Ti-site Si in amorphous TiN, site-averaged / RPBE on r2SCAN geometries (remark: not checked against measurements; a learned potential made the glass) / formation energy of the substitutional atom, bulk Si and Ti references: 2.48 eV
Zn substituting for one Al atom at a depth of 5.8 Å in Al-terminated RuAl(100) / BEEF-vdW on rescaled rev-vdW-DF2 geometries (remark: the same calculation in rev-vdW-DF2 missed its lab check on pure metals) / substitution energy E_sub (Zn on the Al site, elemental solid reference states): 1.73 eV
one palladium atom incorporated on the molybdenum sublattice of tetragonal MoSi₂ at 3.1 Å below the silicon-terminated (112) face / r2SCAN+rVV10 on rescaled rev-vdW-DF2 geometries (remark: the same calculation in rev-vdW-DF2 missed its lab check on pure metals) / substitution energy E_sub (Pd on the Mo site, elemental solid reference states): 1.43 eV / ΔE_seg (this site minus the equivalent site at 5.0 Å depth): -0.56 eV
Al/Ni-terminated NiAl(110) with one Al atom 4.2 Å below the surface replaced by Mo / BEEF-vdW on rescaled rev-vdW-DF2 geometries (remark: the same calculation in rev-vdW-DF2 missed its lab check on pure metals) / substitution energy E_sub (Mo on the Al site, elemental solid reference states): 2.33 eV
W substituting for one Si atom at a depth of 1.5 Å in Si-terminated IrSi(011), b < a < c setting / BEEF-vdW on rescaled rev-vdW-DF2 geometries (remark: the same calculation in rev-vdW-DF2 missed its lab check on pure metals; a whole plane shifted sideways, so it may depend on the slab's size) / substitution energy E_sub (W on the Si site, elemental solid reference states): 2.21 eV
single Zr-for-Mo substitution in the uppermost atomic plane of Mo(110) / rev-vdW-DF2 (remark: this method missed its lab check on pure metals) / substitution energy E_sub (Zr on the Mo site, elemental solid reference states): -1.15 eV / ΔE_seg (this site minus the equivalent site at 4.4 Å depth): -0.90 eV
Ta-site W in amorphous Ta₂N, site-averaged / RPBE on r2SCAN geometries (remark: not checked against measurements; a learned potential made the glass) / formation energy of the substitutional atom, bulk W and Ta references: 1.04 eV
Br substituting for one Rh atom at a depth of 3.7 Å in Rh(100) / r2SCAN+rVV10 on rescaled rev-vdW-DF2 geometries (remark: the same calculation in rev-vdW-DF2 missed its lab check on pure metals) / incorporation energy of Br in place of Rh (Br supplied by gaseous HBr minus ½ H₂, displaced atom going to crystalline Rh): 3.32 eV
Cl substituting for one Ta atom at a depth of 4.2 Å in Si-terminated TaSi₂(101̄2), structural relaxation displaces chlorine from the site / BEEF-vdW on rescaled rev-vdW-DF2 geometries (remark: the same calculation in rev-vdW-DF2 missed its lab check on pure metals) / incorporation energy of Cl in place of Ta (Cl supplied by gaseous HCl minus ½ H₂, displaced atom going to crystalline Ta): 5.92 eV
Ru-site Ta in amorphous Ru₃₇Ta₃₇N₂₆, site-averaged / RPBE on r2SCAN geometries (remark: not checked against measurements; a learned potential made the glass; only 2 sites gave a value) / formation energy of the substitutional atom, bulk Ta and Ru references: -0.05 eV
S in place of one Si atom in the top plane of the Si-terminated tetragonal WSi2(112) surface, S relaxes off the site / RPBE on rescaled rev-vdW-DF2 geometries (remark: the same calculation in rev-vdW-DF2 missed its lab check on pure metals) / substitution energy of S for Si (S referenced to gas-phase H₂S minus H₂, Si to solid Si): -0.27 eV / ΔE_seg (this site minus the equivalent site at 4.4 Å depth): -1.86 eV
B substituting for one Al atom at a depth of 4.7 Å in Al(111), structural relaxation displaces boron from the site / BEEF-vdW on rescaled rev-vdW-DF2 geometries (remark: the same calculation in rev-vdW-DF2 missed its lab check on pure metals) / ΔE_sub (B from BH₃(g) − 3/2 H₂(g), Al to Al(s)): 1.04 eV